LAK with a full core hole on r2SCAN geometries run on amorphous Ga₂O₃, O atom (neighbours Ga at 1.85 Å (which has 4 O), Ga at 1.88 Å (4 O), Ga at 1.92 Å (4 O); 2.38 Å from the defect) at an O vacancy (charge +2; the missing O was bonded to 3 Ga; nearest metals Ga at 2.4 Å, Ga at 2.4 Å, Ga at 3.0 Å, Ga at 3.2 Å and Ga at 3.5 Å), 1 eV broadening, energy scale calibrated to ZnO's measured peak (remark: such values missed their lab check; a learned potential made the glass; includes a lasting rearrangement of the glass) finished: onset of the O K-edge absorption (where the cross-section reaches 0.25 Mb) = 532.87 eV, centroid of the O K-edge absorption (over 528 to 548 eV) = 538.82 eV, peak energy of the O K-edge absorption (1st of 3 peaks) = 535.0 eV, peak energy of the O K-edge absorption (2nd of 3 peaks) = 539.0 eV, peak energy of the O K-edge absorption (3rd of 3 peaks) = 545.0 eV
rev-vdW-DF2 with HSE06 band edges run on gallium monoarsenide, K atom occupying a Ga lattice site, with the pure elements as reservoirs (remark: not converged with the cell's size; not checked against measurements) finished: formation energy with Fermi level in mid gap = 2.81 eV, most stable charge with Fermi level in mid gap = -1 e
ωB97M-V//ωB97X-D3(BJ) run on the gas-phase dissociative ionization e⁻ + BMe3(NCMe) → BMe2(NCMe) + CH3⁺ + 2 e⁻, NCMe: acetonitrile (remark: not checked against measurements) finished: thermochemical threshold energy at 0 K = 12.41 eV
transition-state theory on ωB97M-V//r2SCAN+rVV10 run on otherwise H-terminated Si(001)-(2×1), reaction Cl* + H* → HCl(g) (recombinative desorption; both atoms leave one Ge atom) with both atoms from the first of two neighbouring top atoms that aren't dimerised (GeH-Cl and GeH-H), 2.36 nm² cell (remark: r2SCAN+rVV10 missed its lab check on barriers) finished: log10 of the rate constant of crossing the barrier in s⁻¹ (400 °C) = -2.1, log10 of the rate constant of crossing the barrier in s⁻¹ (600 °C) = 1.6, log10 of the rate constant of crossing the barrier in s⁻¹ (800 °C) = 3.9, log10 of the rate constant of crossing the barrier in s⁻¹ (1000 °C) = 5.5
LAK ΔSCF on r2SCAN geometries run on a-InGaZnO (In:Ga:Zn = 10:1:1), In atom (with a share of the trapped electrons; neighbours O at 2.11, 2.14, 2.26 and 2.27 Å; nearest metal In at 3.11 Å; 1.75 Å from the defect) at an O vacancy holding one H (charge -1; as H on metal; the missing O was bonded to 4 In; nearest metals In at 1.7 Å, In at 1.9 Å, In at 2.2 Å, In at 3.1 Å and In at 3.7 Å) (remark: not checked against measurements; a learned potential made the glass; it may ionize in a larger cell; metals trap two of the electrons, and in HSE06 such forms are almost never as stable as charge +1; without the cell's charged background, about 0.2 eV higher per unit of positive charge) finished: core-level In 3d binding-energy shift (relative to its element's mean in the defect-free film) = -0.68 eV
r2SCAN+rVV10 run on amorphous Al2O3 with 7.2 OH per nm², surface O atom (bonded to 2 Al, and to Hf of the adsorbate; 1.3 Å below the adsorbate-free surface's top heavy atom) beside the adsorbed product of the step O-H* + HfCl4 → O-HfCl3* + HCl, coverage 0.90 per nm² (remark: one small patch, and a learned potential made the glass; the surface is metastable, as it has a lower form; the product may have lower forms) finished: shortest bond length O-Al = 1.83 Å, longest bond length O-Al = 1.90 Å, bond length O-Hf (to the adsorbate) = 2.03 Å
ωB97M-V//ωB97X-D3(BJ) run on gas-phase ion-pair formation e⁻ + CoCp(CNMe) → Co(CNMe)⁺ + Cp⁻ + e⁻, CNMe: methyl isocyanide (remark: not checked against measurements) finished: thermochemical threshold energy at 0 K = 7.51 eV
r2SCAN+rVV10 on rescaled rev-vdW-DF2 geometries run on hydrogen interstitial in the subsurface region of Pd(100), 1.6 H atoms/nm², most stable site 2.15 to 4.3 Å deep (remark: the same calculation in rev-vdW-DF2 missed its lab check on pure metals) finished: absorption energy (H taken from gaseous ½ H2, negative if exothermic) = -0.09 eV, energy relative to H on the surface = 0.49 eV